Computed values

Crystal  Space group  Case  Functional  Remark  Calculated band gap [eV]  measured
Ga3N2P  R32  on the lattice of Ga3N2As  HSE12s  -  2.94  -
ZrPdSi  Pnma  +4.5% biaxial strain in the (001) plane  HSE06 hybrid DFT  -  0.00  -
AgCr4MnSe8  F-43m  -0.8% biaxial strain in the (001) plane  HSE06 hybrid DFT  -  0.00  -
hafnium nickel oxide (Hf$_3$NiO)  Cmcm  -  HSE06 hybrid DFT  -  0.00  -
NiC2N2SeS  Cm  spins up-up-down  GW (G0W0@r2SCAN)  -  2.79  -
Ne  Im$\bar{3}$m  +1% (001) biaxial strain  HSE06+D3  -  14.69  unstrained Ne (solid): band gap 21.58 eV (from exciton series limit, J=3/2)
RhPd$_4$Zn$_5$ intermetallic  P4/mmm  -  MN15-L  -  0.00  -
VAu3  I4/mmm  -  HSEsol  not the ground state  0.00  -
FeCo$_3$Pt$_3$ intermetallic  R3m  at the lattice parameters of FeCo$_3$Ni$_3$  PBEsol+DMFT  -  0.00  -
Ca2HgO2I2  C2/m  -  DD-RSH-CAM  -  3.93  -
Hg$_3$Zn$_5$S$_5$Se$_3$  P3m1  +1% (0001) biaxial strain  HSE12  -  1.06  -
Sc$_2$Al$_3$BN$_6$  R3  (0001) plane strained biaxially by +3%, remaining dimensions unchanged  LC-ωPBE  -  9.49  -
magnesium sodium tin sulfide (MgNa$_2$SnS$_4$)  P$\bar{4}$2m  at the lattice parameters of MgAg$_2$SnS$_4$  HSE06 hybrid DFT  -  3.02  -
platinum palladium silicide (PtPdSi$_2$)  P2$_1$/m  +2.4% (010) biaxial strain  DFT (PBEsol)  -  0.00  -
LiCdInTe$_2$Se  P1  P1 configuration, 56% heteroatomic pairs  evGW@r2SCAN  -  2.12  -
NpOSe  P4/nmm  [100] axis strained uniaxially by +0.8%  r2SCAN meta-GGA  doubtful: the run may have ended in a false, metastable or unconverged electronic or spin state  0.00  -
palladium aluminum germanide (Pd$_2$AlGe)  P2$_1$/c  at the lattice parameters of Pd$_2$AlSn  HSE06 hybrid DFT  -  0.00  -
tin arsenide (Sn$_3$As$_4$)  P$\bar{4}$3m  -  DFT-LDA  -  0.51  -
CaAt$_2$  P$\bar{3}$m1  +3% (0001) biaxial strain  rev-vdW-DF2  -  2.65  -
Ru2Co3Si10  R-3m  at 7.5 GPa  r2SCAN meta-GGA  -  0.00  -
Hg$_4$SSe$_3$  Pmm2  -  HSE06 hybrid DFT  -  0.00  -
SrHOCl  C2/m  -  mBJ  -  7.42  -
LuAgMo2O8  P-3m1  -  DD-r2SCANH  -  6.52  LuAgMo2O8 (scheelite-type, I41/a): band gap 3.08 eV
Sn$_2$SSe$_3$  P3m1  -  HSE06+D3(BJ)  -  0.00  -
LaNaSeSO8  P3m1  on the lattice of LaAgSeSO8  evGW@r2SCAN  -  8.63  -
Cd$_4$S$_2$SeTe  P3m1  [0001] axis strained uniaxially by -1%  PBE0  -  1.39  -
lead tin magnesium telluride (PbSn$_2$Mg$_2$Te$_5$)  I4mm  -  HSE06 hybrid DFT  -  0.66  -
Sc5Co4Sn  P4/mmm  -  LDA (VWN)  -  0.00  -
MnN$_2$Se$_2$  P$\bar{3}$m1  -1.5% (0001) biaxial strain  HSE06 hybrid DFT  -  0.00  -
C$_3$H$_3$BrN$_2$O$_3$  P2$_1$/m  -0.5% (001) biaxial strain  r2SCAN+D3(BJ)  -  3.30  -
BiSeI  P2$_1$/m  -0.5% (100) biaxial strain  mBEEF  -  1.68  unstrained BiSeI (Pnma): optical gap 1.3 eV (light polarised E parallel to c)
titanium niobium carbide (TiNbC)  P3m1  P3m1 configuration, 25% heteroatomic pairs  HISS  -  0.00  -